DFT results

GGA-PBEsol gives ordered Mg$_{0.5}$Zn$_{0.5}$CN$_2$ [No. 166] (1:1 superlattice) an electron band mass of 0.85 m0.
GGA-PBEsol predicts that ordered Sn$_{0.5}$Ge$_{0.25}$Si$_{0.25}$ [No. 160] (remark: without LO-TO splitting) has a highest phonon wavenumber at q = 0 (without LO–TO splitting) of 361 cm^-1.
WC gives Ag2CuRu [I-4m2] a density of states within about 0.2 eV of the Fermi energy of 1.060 states/eV per atom, an avg. Fermi velocity v$_F$ of 2.170 10⁵ m/s, a DOS spin polarization near E$_F$ of -58.72 % and a maximum site-projected spin moment of 1.389 μ_B.
G0W0+BSE gives Mg3Zn2O5 [R-3m] an exciton binding energy (lowest direct state) of 0.427 eV and a n(589 nm) with excitonic effects of 1.901.
GGA-PBEsol predicts that MgPb$_2$SnSe$_4$ [No. 12] (P = 2 GPa) (remark: without LO-TO splitting) has a highest phonon wavenumber at q = 0 (without LO–TO splitting) of 211 cm^-1.
mBEEF gives GePb$_4$C [No. 8] a cell volume per atom of 29.6 Å^3/atom.
r²SCAN predicts that CaZn3SeTe3 [R3m] (+1.6% biaxial strain in the (0001) plane) has a cell volume per atom of 30.9 Å^3/atom.
GGA-PBEsol predicts that Na3Sr3Zn3BiAs2 [Imm2] (remark: doubtful: the gap is so narrow that the bands may be inverted) has an electron band mass of 0.23 m0.
r²SCAN+rVV10 predicts that TiTaZn$_2$ [No. 123] has a calculated bandgap energy of 0.00 eV.
r²SCAN gives Ba6NaCd2In3 [Immm] (+2% biaxial strain in the (010) plane) a d$_{max}$ from Na to its first coordination shell of 4.266 Å and a lattice strain Δd/d$_0$ of the (010) planes of -1.856 %.
PET-OMat-S (machine-learned potential) predicts that PtAl$_3$ [No. 166] has a cell volume per atom of 16.0 Å^3/atom.
optB88-vdW predicts that Ca$_2$SnSe$_3$ [No. 164] has an electron band mass of 0.24 m0.